Q: What does HSE06 give for the (1 0 0) face of Fe₃Ni₃Pt in #107 (film thickness 3.8 Å)?
A: The electronic DOS in a window of about ±0.2 eV centered on the Fermi energy is 0.279 states/eV per atom, the spin polarization near the Fermi level is -14.97 % and the largest single-site spin moment (m_max) is 3.547 Bohr magnetons.

Q: What does r2SCAN give for the (1 0 0) face of O₄TiV in #109 (film thickness 9.7 Å)?
A: The electronic DOS in a window of about ±0.2 eV centered on the Fermi energy is 0.168 states/eV per atom, the spin polarization near the Fermi level is 99.67 % and the largest single-site spin moment (m_max) is 1.458 Bohr magnetons.

Task: estimate the PBEsol+D3(BJ) result for a (001)-cut slab of CuSn₂Sr (slab thickness of about 9 Å).
Answer: electronic DOS in a window of about ±0.2 eV centered on the Fermi energy 0.493 states/eV per atom

Q: What does r2SCAN give for the (1 0 0) face of Ge₂NbSi₂W in #12 (film thickness 4.1 Å)?
A: The electronic DOS in a window of about ±0.2 eV centered on the Fermi energy is 0.722 states/eV per atom.

Task: estimate the PBEsol result for the (010) surface of WVO4 in Pbcn (11.0 Å film) (remark: not the ground state).
Answer: electronic DOS in a window of about ±0.2 eV centered on the Fermi energy 0.540 states/eV per atom, spin polarization near the Fermi level 62.27 % and largest single-site spin moment (m_max) 1.721 Bohr magnetons

Q: What does LDA give for the (10-10) face of AuInZr in #189 (film thickness 6.2 Å)?
A: The electronic DOS in a window of about ±0.2 eV centered on the Fermi energy is 1.048 states/eV per atom.

Q: What does r2SCAN give for the (1 0 0) face of IrNiY₂ in #11 (film thickness 10.4 Å)?
A: The electronic DOS in a window of about ±0.2 eV centered on the Fermi energy is 0.551 states/eV per atom.

Q: What does r2SCAN+rVV10 give for the (0001) face of MoPd₃Pt₃ in #176 (film thickness 9.0 Å)?
A: The electronic DOS in a window of about ±0.2 eV centered on the Fermi energy is 0.832 states/eV per atom.

Task: estimate the HSE12 result for the (1 1 0) face of HfPd₄Zn₅ in #123 (film thickness 8.7 Å).
Answer: electronic DOS in a window of about ±0.2 eV centered on the Fermi energy 0.377 states/eV per atom

Q: What does HSE12s give for the (0 1 0) face of AgAl₃Ga₄ in #12 (film thickness 4.3 Å) (remark: doubtful)?
A: The electronic DOS in a window of about ±0.2 eV centered on the Fermi energy is 0.335 states/eV per atom.

Task: estimate the HSE06 result for the (110) surface of CoNi4Al5 in C2/m (7.6 Å film).
Answer: electronic DOS in a window of about ±0.2 eV centered on the Fermi energy 0.288 states/eV per atom

Q: What does HSE06 give for CaIrMg₂ in #63?
A: The electronic DOS in a window of about ±0.2 eV centered on the Fermi energy is 0.358 states/eV per atom.